crystal  theory  remark  result
Nb single atom on free-standing 1L 1T-PtSe₂ with one V_Pt  RPBE on r²SCAN+rVV10 geometries  the same calculation in r2SCAN+rVV10 missed its lab check; may not be converged  E_TS − E_free atom for penetration through the sheet -3.65 eV
atomic chlorine (one atom) on freestanding 1L 1H-MoS₂ with one vacancy in the top S sublayer  RPBE-D3(0) on r²SCAN+rVV10 geometries  r2SCAN+rVV10 missed the one such barrier measured; bonds of the sheet break open; new bonds form within the sheet; the guest pulls one of the sheet's atoms from its place; partly strain, at r2SCAN+rVV10's lattice constant  TS energy for crossing the sheet (free-atom reference) 3.64 eV; energy at the through-sheet transition state with respect to half a Cl₂ molecule 4.94 eV; saddle-point energy for passage through the sheet, relative to the pristine-sheet adatom 4.50 eV
single W atom on freestanding pristine hexagonal bilayer SiO₂  RPBE on r²SCAN+rVV10 geometries  the same calculation in r2SCAN+rVV10 missed its lab check; the top is a crossing of two electronic states  E_TS − E_free atom for penetration through the sheet 1.80 eV
Re adatom on a free-standing 1T-TiS₂ monolayer with a nearest-neighbour S divacancy across the layer, one vacancy in the top and one in the bottom face  rev-vdW-DF2 on r²SCAN+rVV10 geometries  the same calculation in r2SCAN+rVV10 missed its lab check; includes a lasting relaxation of the sheet; the empty opening is metastable  E_TS − E_free atom for penetration through the sheet -4.43 eV; ΔE_TS for passing through the sheet (ref. adatom on pristine sheet) 0.85 eV
one P atom + pristine 1L-WS₂ (1H phase, no substrate)  HSE06-D3(BJ) on r²SCAN+rVV10 geometries  r2SCAN+rVV10 missed the one such barrier measured; partly strain, at r2SCAN+rVV10's lattice constant  TS energy for crossing the sheet (free-atom reference) 2.75 eV
lone iron adatom on suspended monolayer 1H-MoSe₂ with one Mo vacancy and its entire first Se coordination shell of six atoms also vacant  HSE06+rVV10 on r²SCAN+rVV10 geometries  the same calculation in r2SCAN+rVV10 missed its lab check; the empty opening is metastable  E_TS − E_free atom for penetration through the sheet -4.04 eV; ΔE_TS for passing through the sheet (ref. adatom on pristine sheet) -3.31 eV